| formula | space group | system | theory | remark | density of states N(E) averaged over approximately EF ± 0.4 eV [states/eV per atom] |
|---|---|---|---|---|---|
| NiAg2Cu2Ir2 | P1 | Cm order with 46% unlike pairs | GGA-PBEsol | doubtful: the average over energy may be far from the value at the Fermi level itself, and can even change the other way | 0.830 |
| Y₂BiSe | Fd3̄m | - | SOGGA | - | 0.397 |